compound & space group & case & theory & remark & result \\
\hline
non-crystalline HfO₂ with 6.7 surface OH groups per square nanometer & - & reaction O-H* + HfCp(NMe2)3 → O-Hf(C5H5)(NMe2)2* + HNMe2 (HfCp(NMe2)3 = (cyclopentadienyl)tris(dimethylamido)hafnium) at a full inhibitor layer of hexafluoroacetylacetone (enol) (bound by Hhfac + OH* → C5HO2F6* + H2O; 2.5 per nm²), less one molecule per cell,, 1.19 nm² supercell, gas pressure 10 Pa & transition-state theory on HSE06-D3(BJ)//r2SCAN+rVV10 & not checked against measurements; from a constrained structure, not a true saddle; one patch of a glass that a learned potential made; the reference layer relaxed to a lower form; with estimated vibrations & Arrhenius activation energy of the reaction from the adsorbed state (250 °C) 1.08 eV; log10 of the rate constant of the reaction from the adsorbed state in s⁻¹ (250 °C) -2.3; log10 of the reverse rate constant in s⁻¹ (250 °C) 5.0; log10 of the reaction probability per collision (250 °C) -12.8 \\
initially clean Si(100)-p(2×2) (asymmetric dimers) with 5.1 HCl/nm² added & - & recoil ejection of SiHCl from the surface, single trajectory, recoil energy 6.046 eV, whole SiHCl group kicked along the outward surface normal, 2 Si–Si bonds to the surface, group's Si atom 1.93 Å below the topmost atom, 1.18 nm² cell, 0 K & r2SCAN molecular dynamics & - & kinetic energy of the SiHCl along the normal (at 291.97 fs) 0.14 eV \\
Ru(PhEt)(chd) adsorbed on Ru(0001) & - & PhEt: ethylbenzene, chd: 1,3-cyclohexadiene & detailed balance with unit sticking on r2SCAN+rVV10//rev-vdW-DF2 & the same calculation in rev-vdW-DF2 missed its lab check on binding energies & log10 of the desorption rate constant in s⁻¹ (200 °C) -7.5; log10 of the desorption rate constant in s⁻¹ (300 °C) -3.1; log10 of the desorption rate constant in s⁻¹ (400 °C) 0.0 \\
α-quartz O₂Si & P3₂21 & F in an interstitial position adjacent to Sn incorporated on the Si sublattice (Fᵢ–Sn_Si), charge state -1 & DFT (r2SCAN) & such values missed their lab check & initial-state O 1s binding-energy shift from the perfect crystal (one atom 3.7 Å from the defect's centre) -0.81 eV; initial-state Si 2p binding-energy shift from the perfect crystal (one atom 4.1 Å from the defect's centre) -1.13 eV \\
4H-SiC & P63mc & F on C's site next to a vacancy of Si, 4H polytype, charge +2, spin 3/2, on the hexagonal site of Si and the quasi-cubic site of C, about Cs symmetry, nucleus: Si with 4 C at 1.84 to 1.89 Å, 1.84 Å from the atom with the most spin & PBEsol on HSE06 geometries & a state with opposed spins is lower; not HSE06's ground state; the isotropic part lacks core polarization & isotropic ²⁹Si hyperfine coupling a 8.93 MHz; axial ²⁹Si hyperfine coupling b (A∥ = a + 2b) 0.12 MHz \\
Al-terminated RuAl(100) with subsurface interstitial P & - & P in its lowest-energy position at 2.15–4.3 Å depth, 1.4 atoms nm⁻² & rev-vdW-DF2 & this method missed its lab check on pure metals; metastable, as a structure with a displaced host atom lies over 1 eV lower & absorption energy (P taken from gaseous PH3 minus 3/2 H2, negative if exothermic) 2.62 eV; energy relative to P on the surface 4.05 eV \\
B₂Hf & P6/mmm & vacancy-mediated Ru diffusion, occupying the Hf lattice site, associated with a missing Hf atom & DFT (r2SCAN) & - & Bader charge of Ru (in the lowest state) 0.27 e; magnetic moment of Ru (in the lowest state) 0.0 μB; relaxation volume (in the lowest state) -7.5 Å³; shortest Ru-B distance (in the lowest state) 2.42 Å; shortest Ru-Hf distance (in the lowest state) 3.06 Å \\
bare TiN(100) & - & ordered monolayer of the phosphonic acid C8H19O3P (R-PO(OH)2 → RPO3H* + ½ H2, R = octyl), 4.48 molecules per nm², 2 per cell & BEEF-vdW on rev-vdW-DF2 geometries & not checked against measurements & reaction energy per molecule (from the uncoated surface and the gas, negative if favourable) -3.10 eV; work function of the uncoated surface 3.14 eV \\
amorphous mixed oxide of indium, gallium and zinc in the atomic proportions 10:1:1 & - & In atom (bonded to 5 O; 3.22 Å from the defect) at interstitial H (charge -1; as a hydroxyl; nearest metals In at 2.6 Å, In at 2.6 Å, In at 2.8 Å, In at 2.9 Å and In at 3.0 Å) & LAK on r2SCAN geometries & such values missed their lab check, which had only other elements; a learned potential made the glass; it may ionize in a larger cell; metals trap two of the electrons, and in HSE06 such forms are almost never as stable as charge +1; includes a lasting rearrangement of the glass & quadrupole coupling C_Q of ¹¹⁵In 218 MHz \\
amorphous InGaZnO4 & - & O atom (bonded to 1 Ga and 3 Zn; 3.75 Å from the defect) at interstitial H (charge -1; as a hydroxyl; nearest metals Ga at 2.4 Å, Ga at 2.4 Å, Zn at 2.6 Å, Zn at 3.1 Å and Zn at 3.1 Å) & DFT (r2SCAN) & such values missed their lab check; a learned potential made the glass; metals trap two of the electrons, and in HSE06 such forms are almost never as stable as charge +1; includes a lasting rearrangement of the glass & quadrupole coupling C_Q of ¹⁷O -2.49 MHz; field-gradient asymmetry η 0.52 \\
Ga- and F-doped o-ZrO₂ (Pca2₁), Ga on 6.25% of cation sites and F on 3.12% of anion sites & - & fully relaxed, single Zr₃₀Ga₂O₆₂F₂ SQS & r2SCAN+rVV10 & - & effective coordination number of Ga 4.6; mean bond length of Ga 1.958 Å; effective coordination number of Zr 6.6; mean bond length of Zr 2.140 Å; effective coordination number of O 3.3; mean bond length of O 2.128 Å \\
C–N bond cleavage in chemisorbed CN, leaving C and N adatoms on Co(0001) & - & - & rev-vdW-DF2 & - & C-N distance in the transition state (breaking bond) 1.82 Å; magnitude of the transition state's imaginary frequency (rigid slab) 592 cm-1; net Bader charge on the adsorbate in the transition state -1.21 e; zero-point correction to the forward barrier -0.05 eV \\
the reactant complex of the gas-phase ligand exchange RuOF4 + AlH3 → RuH(O)F3 + AlH2F & - & singlet & PW6B95-D3(BJ)//ωB97X-D3(BJ) & not checked against measurements & enthalpy at 298 K relative to the separated reactants -48.5 kJ/mol \\
amorphous Ga2O3 & - & O atom (bonded to 3 Ga at 1.84 to 1.91 Å) (the lower in coupling of 2 such), defect-free, quenched sample 1 & DFT (r2SCAN) & such values missed their lab check; a learned potential made the glass & quadrupole coupling C_Q of ¹⁷O 4.57 MHz; field-gradient asymmetry η 0.71 \\
gaseous V(OH)4 & - & name: tetrahydroxovanadium & ωB97X-D3(BJ) & - & shortest V-O distance (center to ligand) 1.769 Å; longest V-O distance (center to ligand) 1.781 Å; smallest O-V-O angle 102 degrees; largest O-V-O angle 113 degrees \\
amorphous In-Zn-O with In:Zn = 1:3 & - & O atom (bonded to 2 In and 2 Zn at 1.97 to 2.21 Å), quenched, defect-free, sample ID 2 & DFT (r2SCAN) & such values missed their lab check; a learned potential made the glass; the sign means little, as η is near 1 & quadrupole coupling C_Q of ¹⁷O 2.55 MHz; field-gradient asymmetry η 0.93 \\
I-elimination step cyclo[CH(SiI)CHCHCHCH]* → cyclo[CH(Si)CHCHCHCH]* + I* on a NiSi(111) slab with Ni/Si termination & - & - & optB88-vdW//rev-vdW-DF2 & not checked against measurements & reaction energy (each species adsorbed separately) -0.66 eV \\
wurtzite GaN with Sc on 16.7% of the cation sites & - & (0001) film at 0% biaxial strain, one quasi-random Ga40Sc8N48 cell, uniform polarization reversal through the layered hexagonal structure & DFT (r2SCAN) & - & spontaneous polarization (half the charge switched along c) 125.7 μC/cm² \\
gas-phase reaction e + BF₂Cl → BFCl + F⁺ + 2e & - & - & B2GP-PLYP-D3(BJ)//ωB97X-D3(BJ) & not checked against measurements & thermochemical threshold energy at 0 K 24.53 eV \\
gaseous InH2Ph & - & - & PBE0-D3(BJ) & - & dipole moment 0.77 D; HOMO energy -7.35 eV; computed HOMO-LUMO gap 5.57 eV; zero-point energy 267.5 kJ/mol; standard entropy at 298 K 360 J/(mol K); harmonic wavenumber of the strongest infrared band 1804 cm-1 \\
amorphous WO3 with 4.1 OH per nm² (a model of tungsten's native oxide) & - & reaction O-H* + Hf(NMe2)4 → O-Hf(NMe2)3* + HNMe2 (Hf(NMe2)4 = tetrakis(dimethylamido)hafnium) at a full inhibitor layer of trimethoxy(propyl)silane (bound by Si(nPr)(OMe)3 + H* → SiC5H13O2* + CH4O; 2.0 per nm²), 1.46 nm² cell, gas at 10 Pa & transition-state theory on rev-vdW-DF2//r2SCAN+rVV10 & not checked against measurements; from a constrained structure, not a true saddle; its electronic state is in doubt; one patch of a glass that a learned potential made; with estimated vibrations & Arrhenius activation energy of the reaction from the adsorbed state (250 °C) 1.01 eV; log10 of the rate constant of the reaction from the adsorbed state in s⁻¹ (250 °C) 3.7 \\
oxidative addition reaction Co(CO)₃ + SiH₂Cl₂ → Co(SiH₂Cl)Cl(CO)₃ in the gas phase & - & - & transition-state theory with Eckart tunneling on PBE0-D3(BJ)//ωB97X-D3(BJ) & the same calculation in ωB97M-V missed its lab check on rates; may be far slower at low pressure & log10 of the rate constant in cm³ molecule⁻¹ s⁻¹ (100 °C, high-pressure limit) -15.2; log10 of the rate constant in cm³ molecule⁻¹ s⁻¹ (200 °C, high-pressure limit) -15.1; log10 of the rate constant in cm³ molecule⁻¹ s⁻¹ (300 °C, high-pressure limit) -15.0; log10 of the rate constant in cm³ molecule⁻¹ s⁻¹ (400 °C, high-pressure limit) -15.0 \\
N at the Σ13 symmetric tilt grain boundary of fcc Cu with boundary plane (320) and tilt axis [001] & - & A = 0.69 nm² per solute & DFT (r2SCAN) & this method missed its lab check & segregation energy from an interstitial site in bulk Cu (negative if bound) (most stable site) -0.78 eV \\
Al₃Ni₅ & Cmmm & stoichiometric, a < b & RPBE + transition-state theory with r2SCAN vibrations & the same calculation in r2SCAN missed its lab check on diffusion in compounds; a lower path may exist & Arrhenius activation energy at 300 °C of the net-transport (not tracer) diffusivity of Ni (along c) 2.64 eV; log10 of the net-transport (not tracer) diffusivity of Ni in cm²/s at 100 °C (along c) -36.6; log10 of the net-transport (not tracer) diffusivity of Ni in cm²/s at 300 °C (along c) -24.3; log10 of the net-transport (not tracer) diffusivity of Ni in cm²/s at 400 °C (along c) -20.8 \\